Calculated properties

PBEsol predicts that Sr₂ZrS₂Te₂ (I4/mmm) has a volume per atom of 28.7 Å³ per atom.

PBEsol+DMFT gives Rh₂ZnGe (Fm-3m) a theoretical band-gap energy of 0.00 eV.

PBEsol gives the (10-10) surface of RuCoNi₂ (R-3m) (5.9 Å film) an E_surf of 2.75 J m⁻².

r2SCAN predicts that the (11-20) surface of Cs₄KH₅ (R-3m) (8.6 Å film) has an electron affinity χ of 0.47 eV.

r2SCAN predicts that Fe₄CoPd₂Ni (P4mm) has a net spin moment of 1.90 μB per atom.

r2SCAN gives the (110) surface of TiFeIrGa (F-43m) (8.4 Å film) (remark: doubtful) a net spin moment of 0.35 μB per atom.

PBEsol predicts that a neutral vacancy on the Rb sublattice in Rb₂NiF₄ (I4/mmm) (28-atom cell) has an average outward displacement of the defect's nearest neighbors of 0.073 Å and a maximum displacement of a host atom from its unrelaxed position of 0.149 Å.

LDA gives the (010) surface of magnesium orthogermanate (Pbam) (4.5 Å film) an electron affinity χ of 3.01 eV.

r2SCAN predicts that Cu₄In₄Se₇S (Imm2) has a volume per atom of 24.1 Å³ per atom.

GLLB-SC gives TiSnPtS₄Se₂ (Cm) a theoretical band-gap energy of 1.27 eV.

PET-MAD-S 1.6 (machine-learned potential) gives the (010) surface of La₃Ru₂Cu₄ (C2/m) (4.2 Å film) an E_surf of 1.04 J m⁻².

HSE06 gives a neutral Ti interstitial in HfTiNi2Ge4 (P4mm) (32-atom cell) an electronic density of states near the Fermi level (within about 0.4 eV) of 0.473 states/eV per atom.

r²SCAN+rVV10 predicts that a neutral H interstitial in Na₂NiPbO₄ (P2/m) (32-atom cell) has a theoretical widest band gap in the vicinity of the Fermi level of 0.343 eV and a theoretical highest occupied to lowest unoccupied eigenvalue gap of 0.000 eV.

TM gives Sn on the Hf site in 1T-hafnium(IV) telluride (P-3m1) (1 in 9) an electronic density of states near the Fermi level (within about 0.4 eV) of 0.280 states/eV per atom.

HSE06 gives a neutral vacancy on the B sublattice (site 2 of 2) in LaFe₃B₄O₁₂ (R32) (40-atom cell) (remark: not the ground state) a theoretical highest occupied to lowest unoccupied eigenvalue gap of 1.370 eV, a net magnetic moment of the simulation cell (spin only) of 27 μ_B and a max. atomic spin moment ms of 4.207 μ_B.

PBEsol+DMFT predicts that a (111) thin film of TaRh₃ (about 11 Å thick) has a largest long-lived d-shell local moment in the paramagnetic state of 0.097 μ_B, an instantaneous d-shell moment (maximum over sites) of 1.267 μ_B and a quasiparticle mass enhancement of 1.135.